{"compound": "Ni2RuW", "space_group": "P4/mmm, No. 123", "system": "substitutional platinum on the ruthenium site (PtRu), 1 of 8 replaced", "method": "r²SCAN", "unit-cell parameter a [Å]": 3.648, "c-axis length [Å]": 3.772, "mean dopant-site bond length (CN = 12) [Å]": 2.632, "ΔV/V (per-atom volumes) [%]": 0.519}
{"compound": "RbSbTe2", "space_group": "R3m", "system": "(11-20) surface, 8.9 Å film", "method": "r²SCAN", "ionization potential [eV]": 4.19}
{"compound": "ZrFeGa5", "space_group": "P4/mmm", "method": "r²SCAN-L", "average DOS within approximately ±0.4 eV of the Fermi level [states/eV per atom]": 0.400}
{"compound": "ScHf4Rh5", "space_group": "P4/mmm", "system": "(101) surface, 9.5 Å film", "method": "PET-MAD-S 1.6 (machine-learned potential)", "specific surface energy [J m⁻²]": 2.32}
{"compound": "MoTaSe3Te", "space_group": "Cm, No. 8", "method": "rVV10", "formation energy per atom [eV atom⁻¹]": -0.55}
{"compound": "Sn6Ni4Ca", "space_group": "I-42m, No. 121", "method": "HSE", "average DOS within approximately ±0.4 eV of the Fermi level [states/eV per atom]": 0.388}
{"compound": "(010) Ni3Te2Se4 surface", "space_group": "C2/m, No. 12", "system": "7.3 Å thick", "method": "r²SCAN+rVV10", "remark": "doubtful: it includes the strain energy of another functional's geometry", "specific surface energy [J m⁻²]": 0.81}
{"compound": "(100) RuLaNAs surface", "space_group": "P4/nmm, No. 129", "system": "8.1 Å thick", "method": "r²SCAN+SOC", "average DOS within approximately ±0.2 eV of the Fermi level [states/eV per atom]": 0.318}
{"compound": "(010) RhV4 surface", "space_group": "C2/m, No. 12", "system": "4.1 Å thick", "method": "GGA-PBEsol", "average DOS within approximately ±0.2 eV of the Fermi level [states/eV per atom]": 1.241}
{"compound": "Co3Ir3MoW", "space_group": "P-6m2, No. 187", "system": "substitutional manganese on the cobalt site (MnCo), 1 of 9 replaced", "method": "GGA-PBEsol", "average DOS within approximately ±0.4 eV of the Fermi level [states/eV per atom]": 0.779, "spin polarisation in the vicinity of the Fermi level [%]": 1.03, "total magnetic moment per cell [μ_B]": 1.61, "maximum local spin moment [μ_B]": 0.397}
{"compound": "RuIr2Ti4", "space_group": "P-1, No. 2", "method": "PET-OMat-S (machine-learned potential)", "isotropic aggregate V_S [km s⁻¹]": 2.772, "θ_D from elastic constants [K]": 374.4}
{"compound": "ordered InP0.25Sb0.75", "space_group": "R3m, No. 160", "method": "HSE", "remark": "doubtful: it includes the strain energy of another functional's geometry", "formation energy per atom [eV atom⁻¹]": -0.21}